B2 MnPd in Pm-3m (+1% uniaxial strain along [001]) was studied in PET-OMat-S (machine-learned potential), where its energy difference ΔE with respect to the unstrained lattice equals 0.013 meV per atom and its applied uniaxial stress (σ > 0 for tension) equals -0.042 GPa. Within PET-OMat-S (machine-learned potential), monoclinic PdCrO2 in C2/m (+1.5% uniaxial strain along [010]) (remark: doubtful: it relaxed to a cell whose proportions differ from the given one's by over 8%) is found to have an energy difference ΔE with respect to the unstrained lattice of 1.471 meV per atom and an applied uniaxial stress (σ > 0 for tension) of 2.633 GPa. Within PET-OMAD-S (machine-learned potential), orthorhombic Sr3Ca3Au2ZnHg in Amm2 (-2.4% biaxial strain in the (001) plane) is found to have an energy difference ΔE with respect to the unstrained lattice of 5.541 meV per atom and a ⟨σ∥⟩ (tension positive) of -1.229 GPa. Within DFT-PBE, CuPt-ordered In0.5Ga0.5As in R3m (+2.4% biaxial strain in the (0001) plane) is found to have an energy difference ΔE with respect to the unstrained lattice of 10.23 meV per atom and a ⟨σ∥⟩ (tension positive) of 2.464 GPa. Within DFT-PBEsol, orthorhombic ordered Ge0.375Si0.625 in Pmm2 (+4.5% biaxial strain in the (001) plane, other dimensions held) is found to have an energy difference ΔE with respect to the unstrained lattice of 47.41 meV per atom and a ⟨σ∥⟩ (tension positive) of 7.265 GPa. tetragonal ordered Sc0.5Ga0.5N in P4/mmm (+4.5% biaxial strain in the (001) plane, other dimensions held) was studied in DFT-PBEsol, where its energy difference ΔE with respect to the unstrained lattice equals 53.95 meV per atom and its ⟨σ∥⟩ (tension positive) equals 16.56 GPa. Within DFT-PBEsol, a two-dimensional structure of MoSe2 (-0.5% uniaxial strain along a shortest lattice vector) is found to have an energy difference ΔE with respect to the unstrained lattice of 0.303 meV per atom and an in-plane uniaxial stress (+ tensile, − compressive) of -0.586 N/m. Within CHGNet 0.3.0 (machine-learned potential), Nb6AsP5 in C2 (+3% uniaxial strain along [100], other dimensions held) is found to have an energy difference ΔE with respect to the unstrained lattice of 11.43 meV per atom and an applied uniaxial stress (σ > 0 for tension) of 6.827 GPa.